Calculated properties

Compound  System  Theory  Remark  Breaking Ir-C bond distance at the TS [Å]  Modulus of the imaginary harmonic frequency of the transition structure on a rigid slab [cm⁻¹]  net atomic Bader charges summed over the adsorbate in the transition state [e]  ZPE correction to Ea,fwd [eV]
decomposition of adsorbed IrCl(CO)3 to adsorbed IrCl(CO)2 and CO over the iridium (111) surface with 5.8 preadsorbed CO per square nanometer  cell cross-section 1.03 nm^2  rev-vdW-DF2  the layer rearranges into a higher form than its reference, and a lower one may exist  2.66  101  -0.40  -0.01